DFT results

- TaVCrC2 (R3m), (11-20) surface, 8.9 Å film: GGA-PBEsol net spin moment 0.1 μB/atom
- orthorhombic AlAsInP (I2₁2₁2₁), V_P× defect, supercell size: 32 atoms, reference: pure elements: r2SCAN+D3(BJ)-ATM (remark: doubtful: it includes the strain energy of another functional's geometry) defect formation enthalpy ΔH_f 3.6 eV